Ta6B4C5 (space group C2/m), no spin by r²SCAN => volume per atom 10.3 Å³/atom
Li2CuSnBS5(311) surface (space group C2221) by r²SCAN (remark: may be polar) => surface energy per unit area 0.45 J m⁻²
Li2NiGe (space group F-43m), (111) surface, no spin by r²SCAN => surface energy per unit area 0.75 J m⁻²
Ba6O (space group R-3) by r2SCAN+rVV10 => ΔE_f -0.77 eV per atom
TiW4C5 (space group P63/mmc) by r²SCAN => ΔE_f -0.35 eV per atom
Ir2Zn2Sb (space group Pcca) by r²SCAN => magnetization M 0.00 μ_B/atom
Ni3In2Sb (space group Cmcm) by r²SCAN => magnetization M 0.00 μ_B/atom
Mg3Ga9As11 (space group R3m) by r²SCAN => theoretical direct band gap 0.55 eV
CaIrZn(010) surface (space group Cmcm) by r²SCAN => vacuum work function 2.23 eV
ZrSi2-type TiGe2(041) surface by GGA-PBEsol => surface energy per unit area 1.29 J m⁻²
BaTa26W20As4 (space group P4/mmm) by r2SCAN+rVV10, for its lowest face => surface energy 0.86 J m⁻², WF 2.06 eV
Hf3GaSi2 (space group Cmcm), (001) surface by r²SCAN => surface energy per unit area 1.92 J m⁻²